First-principles data

| crystal | symmetry | system | functional | remark | result |
|---|---|---|---|---|---|
| rhombohedral Ti$_{4}$MgS$_{8}$ | R$\bar{3}$m | selenium-for-sulfur substitution (4-fold site), 12.5% Se substitution | GFN1-xTB (tight binding) | - | density of states within about 0.4 eV of the Fermi level 1.866 states/eV per atom |
| cubic AlCuPtTi | F$\bar{4}$3m | neutral interstitial hydrogen atom, 32-atom supercell | vdW-DF3-opt1 | - | density of states within about 0.4 eV of the Fermi level 0.379 states/eV per atom |
| Sc6Ga2N | Fm-3m | - | LDA | - | density of states within about 0.4 eV of the Fermi level 0.863 states/eV per atom |
| Y3Mn2Ni7 | C2/m | - | LDA | - | density of states within about 0.4 eV of the Fermi level 0.929 states/eV per atom; spin polarisation near the Fermi level -14.01 %; largest spin moment on one atom 2.925 μB |
| tetragonal Si$_{6}$C$_{5}$Ge | P$\bar{4}$m2 | - | PBEsol+D3(BJ) | doubtful: the cell's symmetry or starting geometry may have kept it from a lower structure | density of states within about 0.4 eV of the Fermi level 0.123 states/eV per atom |
| hexagonal Al$_{2}$ScB$_{6}$ | P6/mmm | - | r²SCAN | - | density of states within about 0.4 eV of the Fermi level 0.151 states/eV per atom |
| anti-ThCr2Si2-type BiLa$_{2}$O$_{2}$ | - | niobium-for-lanthanum substitution, 1/10 substitution | r2SCAN+rVV10 | - | density of states within about 0.4 eV of the Fermi level 0.278 states/eV per atom |
| tetragonal Mo$_{2}$WNbSi$_{8}$ | I4/mmm | neutral silicon antisite on the molybdenum site, 24-atom supercell | PBEsol | - | density of states within about 0.4 eV of the Fermi level 0.279 states/eV per atom |
| tetragonal Ag$_{5}$Pd$_{4}$ | I4/mmm | - | N12 | doubtful | density of states within about 0.4 eV of the Fermi level 0.568 states/eV per atom |
| rhombohedral AlGa$_{3}$Zn$_{3}$ | R$\bar{3}$ | neutral zinc antisite on the gallium site, 28-atom supercell | PBEsol | - | density of states within about 0.4 eV of the Fermi level 0.294 states/eV per atom |
| NiB4 | R-3m | - | r2SCAN+SOC | - | density of states within about 0.4 eV of the Fermi level 0.164 states/eV per atom |
| FeSi2 | P4/mmm | Pt substituting for Si, 25% Pt | HSEsol | - | density of states within about 0.4 eV of the Fermi level 0.511 states/eV per atom |
| tetragonal Ni$_{12}$Zr | I4/mmm | - | HSE06 | - | density of states within about 0.4 eV of the Fermi level 0.325 states/eV per atom; spin polarisation near the Fermi level -10.76 %; largest spin moment on one atom 0.837 μB |
| tetragonal Ni$_{14}$FeSi | P4/mmm | neutral vacancy on the nickel sublattice (site 3 of 5), 32-atom supercell | r²SCAN | - | density of states within about 0.4 eV of the Fermi level 0.946 states/eV per atom; spin polarisation near the Fermi level -62.96 %; net spin moment of the cell 23.07 μB; largest spin moment on one atom 3.146 μB |
| trigonal Nb$_{2}$HfC$_{3}$ | P$\bar{3}$m1 | tantalum-for-niobium substitution, 1/8 substitution | v2-sregTM | - | density of states within about 0.4 eV of the Fermi level 0.301 states/eV per atom |
| triclinic AuAsTe | P$\bar{1}$ | neutral interstitial argon atom, 30-atom supercell | BEEF-vdW | - | density of states within about 0.4 eV of the Fermi level 0.349 states/eV per atom |
| triclinic Ni$_{3}$Si$_{4}$ | P$\bar{1}$ | neutral vacancy on the silicon sublattice (6-fold site), 35-atom supercell | HSE06 | - | density of states within about 0.4 eV of the Fermi level 0.274 states/eV per atom |
| hexagonal Ga$_{3}$AuPd$_{2}$Mg$_{3}$ | P$\bar{6}$2m | indium-for-magnesium substitution, 1/9 substitution | PBEsol | doubtful | density of states within about 0.4 eV of the Fermi level 0.288 states/eV per atom |
| Ta2MoN3 | P-6m2 | P substituting for N (next to 6 Ta), 1 in 12 | r²SCAN | - | density of states within about 0.4 eV of the Fermi level 0.319 states/eV per atom |
| orthorhombic VTi$_{3}$O$_{8}$ | Immm | neutral vacancy on the titanium sublattice (site 2 of 2), 36-atom supercell | HSE06 | doubtful: the run may have ended in a false, metastable or unconverged electronic or spin state | density of states within about 0.4 eV of the Fermi level 0.156 states/eV per atom; spin polarisation near the Fermi level -52.74 %; largest spin moment on one atom 0.112 μB |
| rhombohedral EuRbS$_{2}$ | R$\bar{3}$m | arsenic-for-sulfur substitution, 1/14 substitution | r²SCAN | - | density of states within about 0.4 eV of the Fermi level 0.562 states/eV per atom; spin polarisation near the Fermi level 93.92 %; net spin moment of the cell 41 μB; largest spin moment on one atom 6.398 μB |
| tetragonal Ir$_{5}$Mo$_{4}$Mg | P4/mmm | neutral vacancy on the magnesium sublattice, 40-atom supercell | r²SCAN | - | density of states within about 0.4 eV of the Fermi level 0.664 states/eV per atom |
| Co8N | Fm-3m | C substituting for N, 1 in 4 | PBEsol | - | density of states within about 0.4 eV of the Fermi level 1.059 states/eV per atom; spin polarisation near the Fermi level -51.51 %; net spin moment of the cell 43.37 μB; largest spin moment on one atom 1.897 μB |
| trigonal RhTi$_{2}$Sr$_{3}$O$_{9}$ | P$\bar{3}$m1 | vanadium-for-titanium substitution, 1/6 substitution | r²SCAN | - | density of states within about 0.4 eV of the Fermi level 0.220 states/eV per atom; spin polarisation near the Fermi level -48.46 %; net spin moment of the cell 2 μB; largest spin moment on one atom 0.370 μB |